- La4GeAsTe2 [P2/m], +1% biaxial strain in the (010) plane: r²SCAN electronic DOS in a window of about ±0.2 eV centered on the Fermi energy 0.333 states/eV per atom, E<sub>strain</sub> 2.304 meV/atom, avg. in-plane stress (+ = tension) 1.105 GPa
- PdRuY [Imma, orthorhombic]: PET-OMat-S (machine-learned potential) Voigt–Reuss–Hill shear modulus 49.44 GPa, aggregate Young's modulus Y (VRH) 132.1 GPa, VRH Poisson's ratio 0.335, longitudinal acoustic velocity (polycrystalline average) 4.732 km/s, aggregate shear-wave velocity V<sub>S</sub> 2.355 km/s, elastic Debye temperature θ<sub>D</sub> 298.0 K
- Na<sub>2</sub>Ge<sub>2</sub>Se<sub>5</sub> [P2<sub>1</sub>/c, monoclinic]: vdW-DF-C09 conduction-band effective mass 0.27 m_0
- La<sub>2</sub>Se<sub>2</sub>HF [P-6m2, hexagonal]: TASK conduction-band effective mass 0.51 m_0
- Co<sub>5</sub>O<sub>8</sub> [F-43m, cubic]: r²SCAN magnetic moment per atom 0.38 μB/atom
- V<sub>2</sub>Cu<sub>2</sub>Se<sub>3</sub>S<sub>3</sub> [Pm, monoclinic], [001] axis strained by +1.5%, remaining dimensions unchanged: r2SCAN+D3(BJ) average distance from each atom to its closest neighbor 2.361 Å, shortest S nearest-neighbour distance 2.299 Å, longest S bond length in the first coordination shell 2.413 Å
- NiCuH6 [R-3]: r²SCAN cell volume per atom 6.9 Å³ per atom
- VPt2S6 [R-3], spins ferromagnetic: rVV10 electronic DOS in a window of about ±0.4 eV centered on the Fermi energy 0.469 states/eV per atom, spin polarization near the Fermi level 76.01 %, largest on-site spin moment 1.204 Bohr magnetons
- Ir<sub>7</sub>Zr<sub>4</sub>Ge<sub>6</sub> [Im-3m, cubic]: TPSS electronic DOS in a window of about ±0.4 eV centered on the Fermi energy 0.314 states/eV per atom
- Pb4Sn3S6Se [Cm], -2% uniaxial strain along [010]: HSE computed E<sub>g</sub> (direct) 0.437 eV, E<sub>strain</sub> 1.899 meV/atom, uniaxial normal stress (compression negative) -1.163 GPa
- NiIr2Cu3 [Pmmm]: SevenNet-l3i5 (machine-learned potential) lowest Γ-point phonon frequency excluding acoustic modes (imaginary reported as negative) 32.70 cm-1
- PtCo<sub>4</sub>Ti [F-43m, cubic]: MACE-MPA-0 (machine-learned potential) cell volume per atom 12.4 Å³ per atom
- HfTaNbWSi2 [Ama2]: r²SCAN electronic DOS in a window of about ±0.4 eV centered on the Fermi energy 0.588 states/eV per atom, E − E(Cm ordering) 0.093 meV/atom
- cadmium metagermanate (CdGeO<sub>3</sub>) [R-3c, rhombohedral], at 5 GPa: GGA-PBEsol conduction-band effective mass 0.19 m_0
- Y2ZrIr3 [P4/mmm]: v2-sregTM electronic DOS in a window of about ±0.2 eV centered on the Fermi energy 0.479 states/eV per atom
- Ni<sub>3</sub>Hf<sub>2</sub>Y<sub>2</sub> [R-3m, rhombohedral]: SevenNet-0 (machine-learned potential) Voigt–Reuss–Hill shear modulus 18.37 GPa, aggregate Young's modulus Y (VRH) 51.09 GPa, elastic modulus C<sub>11</sub> 115.5 GPa, elastic modulus C<sub>12</sub> 82.05 GPa, elastic modulus C<sub>13</sub> 69.15 GPa, elastic modulus C<sub>33</sub> 73.36 GPa